We ran rev-vdW-DF2 on a 6-atom Mn cluster on monolayer WS2 (lowest form found, unreacted with the surface) (remark: the same calculation in r2SCAN+rVV10 missed its lab check; rests on an intact structure that is metastable against reacting with the surface) and found that its energy required to break up into separate 4- and 2-atom clusters on the surface is 3.05 eV. When the gas-phase addition pathway from MoO2Cl2 + BH3 to MoH(O)(BH2O)Cl2 is calculated with ωB97M-V//ωB97X-D3(BJ), the Eckart-barrier tunneling enhancement factor at the highest saddle point at 100 °C is 1, the Eckart-barrier tunneling enhancement factor at the highest saddle point at 200 °C is 1, the Eckart-barrier tunneling enhancement factor at the highest saddle point at 300 °C is 1 and the Eckart-barrier tunneling enhancement factor at the highest saddle point at 400 °C is 1. We ran r2SCAN+rVV10 with HSE06 band edges on Se incorporated on the P sublattice in ordered InAs0.25P0.75 (space group P-43m, cubic) (ordered phase of the alloy, optimal growth conditions for incorporation, chemical potentials of -1.31 eV (Se) and -0.7 eV (P) relative to their elemental references) (remark: not checked against measurements) and found that its E_form at the VBM (q = +1) is -0.73 eV and its defect formation energy at mid-gap is -0.16 eV. We ran r2SCAN+rVV10//rev-vdW-DF2 on RuO(Me-amd) adsorbed on the Ru(10-11) surface (Me-amd: N,N'-dimethylacetamidinate) (remark: the same calculation in rev-vdW-DF2 missed its lab check) and found that its E_f [Ru(s)/CH4(g)/NH3(g)/H2O(g)/H2(g) references] is 2.71 eV. We ran rev-vdW-DF2 on Ti(NH)F adsorbed on the N/Ti termination of TiN(100) and found that its length of the N–H bond in the adsorbed state is 1.02 Å. When O on N's site in beta-Si3N4 (space group P63/m) (on the N site with 3 Si neighbours at a mean 1.73 Å, net spin 1 μB at charge 0 and 0 μB at charge -1) is calculated with DFT-HSE06 (remark: one charge is never the lowest (negative U); such values missed their lab check), the emission FWHM at 0 K for hole capture in charge state -1 is 0.63 eV. We ran DFT-PBEsol on diffusion of the B interstitial or interstitialcy along the Σ9 (221)[1-10] symmetric tilt grain boundary in diamond-cubic Si (Q = 0) (remark: not checked against measurements) and found that its E_m along [1-10] is 1.24 eV, its E_m along [11-4] is 1.58 eV, its lowest activation energy for migration along the boundary minus that in the bulk is 0.51 eV and its migration barrier in the easiest direction minus the bulk's, plus the segregation energy is -0.32 eV. When polar orthorhombic (Pca21) ZrO2 with Ba on 3.12% of the cation sites and compensating vacancies on 1.56% of the O sites ((111) film at 0% biaxial strain, one quasi-random Zr31BaO63 cell, lowest unconstrained path found for polarization reversal in 32 formula units) is calculated with DFT (LDA) (remark: not checked against measurements), the switching barrier E_b is 47.0 meV per formula unit. We ran DFT-r2SCAN on an O atom (bonded to 1 In and 2 Ga; 2.95 Å from the defect) at an O vacancy holding two H (charge 0; as two H on metals; the missing O was bonded to 1 In and 3 Zn; nearest metals Zn at 1.9 Å, In at 2.0 Å, Zn at 2.1 Å, Zn at 2.9 Å and Zn at 3.1 Å) in amorphous InGaZnO4 with a low mass density of 4.75 g cm⁻³ (remark: such values missed their lab check; a learned potential made the glass) and found that its ¹⁷O quadrupolar coupling constant C_Q is 6.16 MHz and its asymmetry η_Q of the quadrupole coupling tensor is 0.36. When the nickel–gallium neutral-atom pair in isolation (lowest state found, head-on (180° c.m. scattering), c.m. energies) is calculated with scalar-relativistic r2SCAN (remark: not checked against measurements), the distance of closest approach at 1000 eV is 0.546 Å and the distance of closest approach at 3000 eV is 0.3862 Å. We ran r2SCAN+rVV10 on a freestanding HfO2 membrane with (001) faces and 8 cation layers, derived from the tetragonal P42/nmc polymorph (indices in the a, b, c = 3.6, 3.6, 5.2 Å setting, adsorbate-free) (remark: not checked against measurements; the k-mesh can miss a band edge) and found that its EA (bulk band edge, mean of both faces) is 3.18 eV. When the helium–nickel neutral-atom pair in isolation (Ni → He (at rest), vs. E_lab, classical scattering on the repulsive part of V(r), lowest state found) is calculated with scalar-relativistic r2SCAN (remark: not checked against measurements), the S_n(E = 1566 eV) is 208 eV Å², the S_n(E = 4699 eV) is 307 eV Å², the S_n(E = 15664 eV) is 415 eV Å² and the S_n(E = 46991 eV) is 445 eV Å². We ran PBEsol on r2SCAN geometries on interstitial Cu in NbN (space group P-6m2) (remark: not checked against measurements) and found that its Cu defect formation energy (reference: elemental bulk Cu) is 6.91 eV. We ran rev-vdW-DF2 on IrF4 (space group Fdd2, orthorhombic) (remark: not checked against measurements; open d shells are described poorly without a U) and found that its ΔH_f is -1.43 eV per atom. When SiH4 adsorbed on fluorinated β-Ga2O3(010), with 2.9 terminal F and 8.7 bridging F per nm² (coverage 0.73 per nm², intact) is calculated with r2SCAN+rVV10 (remark: the surface is metastable, as it has a lower form), the closest bonding distance of adsorbate H to surface Ga is 1.82 Å and the largest change in Si–H bond distance upon adsorption is 0.048 Å. We ran HISS on a silicon divacancy in 4H-SiC (space group P63mc, hexagonal) (Si_k–Si_k site pair, M(q = 0) = 2 μ_B, M(q = -1) = 3 μ_B) (remark: the same atoms are lower as another defect; the spin is unsure; may be a broken-symmetry spin state; such values missed their lab check) and found that its E_rel (q = 0, from the q = -1 geometry) is 0.52 eV, its S (q = 0, from the q = -1 geometry) is 8.5, its effective mode energy in charge state 0, one-dimensional 0/-1 configuration coordinate is 55 meV, its E_rel (q = -1, from the q = 0 geometry) is 0.51 eV, its S (q = -1, from the q = 0 geometry) is 8.3 and its effective mode energy in charge state -1, one-dimensional 0/-1 configuration coordinate is 56 meV.